Crystal & Symmetry & Case & Method & E_form [eV] \\
\hline
AlF3 & Pm-3m & neutral Al interstitial, 64-atom cell, Al-rich & r2SCAN+D3(BJ)-ATM & 7.71 \\